First-principles data

rev-vdW-DF2 gives the reaction Rh(acac)(cod)* → Rh(cyclo[CH2CH2CHCHCH2CHCHCH])(acac)* + H* on Rh(111) precovered with 10.2 H per nm² (1.57 nm² cell, acac: acetylacetonate, cod: 1,5-cyclooctadiene) (remark: this method missed its lab check on clean surfaces' barriers; it binds differently on the clean surface) a ΔETS relative to the clean surface (gas-phase reference for both) of 0.53 eV.

RPBE//rev-vdW-DF2 gives the loss of one O atom from adsorbed MoOCl to the Mo(110) surface, leaving MoCl* and O*, at an oxygen precoverage of 10.7 atoms per nm² (1.12 nm² cell) (remark: the layer has a lower arrangement that the search missed; the barrier may be too high, as the path starts above the reactants' lowest state; the saddle has no imaginary mode on a rigid slab; the layer rearranges into a higher form than its reference, and a lower one may exist) a ΔETS relative to the clean surface (gas-phase reference for both) of 2.38 eV.

r2SCAN+rVV10//rev-vdW-DF2 predicts that the reaction Ru(PhEt)(chd)* + O* → Ru(chd)* + cyclo[C(CH2CH3)(O)CHCHCHCHCH]* on Ru(0001) precovered with 7.5 O per nm² (1.59 nm² cell, PhEt: ethylbenzene, chd: 1,3-cyclohexadiene) (remark: the same calculation in rev-vdW-DF2 missed its lab check on clean surfaces' barriers; the clean surface's value is doubtful; only an estimate, as no saddle converged; the clean surface's cell may differ in width; it binds differently on the clean surface) has a ΔETS relative to the clean surface (gas-phase reference for both) of 1.37 eV.

r2SCAN+rVV10//rev-vdW-DF2 predicts that the reaction BH* → B* + H* on Ir(211) precovered with 14.6 F per nm² (1.09 nm² cell) (remark: the same calculation in rev-vdW-DF2 missed its lab check on clean surfaces' barriers; the layer has a lower arrangement that the search missed; the layer rearranges into a lower form than its reference; the clean surface's value is doubtful) has a ΔETS relative to the clean surface (gas-phase reference for both) of 2.10 eV.